Computed values

r2SCAN+rVV10 with HSE06 band edges run on AgGa₂AsSe₂ in I4̄m2, #119, Gd_Ag (remark: further charges may be stable; 4f levels left out) finished: (+1/+2) defect level above the top of the valence band = 0.87 eV, (+1/+2) defect level below the bottom of the conduction band = 0.04 eV, (0/+1) defect level above the top of the valence band = 0.90 eV, (0/+1) defect level below the bottom of the conduction band = 0.01 eV
r2SCAN+rVV10 with HSE06 band edges run on AlPS4 in P-42c, Cl on S's site finished: (0/+1) defect level above the top of the valence band = 1.10 eV, (0/+1) defect level below the bottom of the conduction band = 2.63 eV, (-1/0) defect level above the top of the valence band = 2.01 eV, (-1/0) defect level below the bottom of the conduction band = 1.71 eV
r2SCAN with HSE06 band edges run on SrCa(CO₃)₂ in Pmc2₁, #26, V_O, site 2b, x/a = 0.5, y/b = 0.15, z/c = 0.88 finished: (-2/-1) defect level above the top of the valence band = 6.53 eV, (-2/-1) defect level below the bottom of the conduction band = 0.26 eV
DD-RSH-CAM run on Fr₂ZrW₃O₁₂ in C2, #5, V_O, 4c site (0.13, 0.69, 0.69) (remark: further charges may be stable) finished: (+1/+2) defect level above the top of the valence band = 4.36 eV, (+1/+2) defect level below the bottom of the conduction band = 1.29 eV, (0/+1) defect level above the top of the valence band = 4.92 eV, (0/+1) defect level below the bottom of the conduction band = 0.73 eV